{"formula": "Mo(110) surface with a 1/2 ML (2×1) oxygen overlayer in threefold sites", "case": "N atom (bonded to 2 C and Si, and to Mo of the surface; one of 2 alike) of intact adsorbed SiMe2(NMe2)2, areal coverage of 0.89 per square nanometer", "xc": "r2SCAN on r2SCAN+rVV10 geometries", "Bader charge of N (ground state) [e]": -1.37, "Bader charge of N (with the core hole, counting its charge) [e]": -1.27, "adsorbate's gain of Bader electrons with the core hole (which overstates the charge transfer)": 0.43, "range of the initial-state N 1s shifts over the like atoms (highest less lowest) [eV]": 0.08}
{"formula": "GaN", "case": "Na-for-Ga substitution (Na_Ga), net charge -2 e", "xc": "r²SCAN", "Bader charge of N (mean over 4 atoms 2.2 Å from the defect's centre) [e]": -1.65, "Bader charge of Ga (mean over 11 atoms 3.2 Å from the defect's centre) [e]": 1.61}
{"formula": "InP", "sg": "F-43m, #216", "case": "N_P at the (110) APB, with an in-plane translation away from the ideal structure, q = 0", "xc": "r²SCAN", "Bader charge of N (on the site nearest the fault plane) [e]": -1.62, "distance from N to its nearest atom (on the site nearest the fault plane) [Å]": 1.786, "Bader charge of N (far from the fault) [e]": -1.45, "distance from N to its nearest atom (far from the fault) [Å]": 2.24, "relaxation volume (far from the fault) [Å³]": -24.5}
{"formula": "β-Si3N4", "sg": "P63/m, #176", "case": "Pt interstitial defect (Pt_i), charge -2, atom: N with 3 Si at 1.71 to 1.77 Å, 3.0 Å from the defect", "xc": "r²SCAN", "Bader charge of N (ground state) [e]": -2.30, "change in the Bader charge of N (from the perfect crystal) [e]": 0.01}
{"formula": "p(2×2) asymmetric-dimer reconstruction of clean Ge(100)", "case": "N atom (in C3H8N; bonded to 2 C, and to Ge of the surface) of the adsorbed product of the step Hf(NEtMe)4 → Hf(NEtMe)3* + NEtMe*, areal coverage of 0.78 per square nanometer", "xc": "r2SCAN on r2SCAN+rVV10 geometries", "remark": "the product may have lower forms", "Bader charge of N (ground state) [e]": -1.31, "Bader charge of N (with the core hole, counting its charge) [e]": -1.20, "adsorbate's gain of Bader electrons with the core hole (which overstates the charge transfer)": 0.29}
{"formula": "clean (110) surface of NiAl", "case": "N atom (bonded to 3 C, and to Al of the surface) of intact adsorbed NMe3, areal coverage of 1.08 per square nanometer", "xc": "r2SCAN on r2SCAN+rVV10 geometries", "remark": "the hole is probably overscreened in this small cell", "Bader charge of N (with the core hole, counting its charge) [e]": -1.20, "adsorbate's gain of Bader electrons with the core hole (which overstates the charge transfer)": 0.28}
{"formula": "clean Cu(111)", "case": "N atom (bonded to 2 H and N, and to Cu of the surface) of intact adsorbed Me2NNH2, areal coverage of 1.14 per square nanometer", "xc": "r2SCAN on r2SCAN+rVV10 geometries", "Bader charge of N (ground state) [e]": -0.81, "Bader charge of N (with the core hole, counting its charge) [e]": -0.99, "adsorbate's gain of Bader electrons with the core hole (which overstates the charge transfer)": 0.50}
{"formula": "Ru(0001) with one hcp-bound O atom per four top-layer Ru atoms (2×2 periodicity)", "case": "N atom (bonded to 2 C and Zr; one of 2 alike) of intact adsorbed Zr(NMe2)4, areal coverage of 0.99 per square nanometer", "xc": "r2SCAN on r2SCAN+rVV10 geometries", "Bader charge of N (ground state) [e]": -1.26}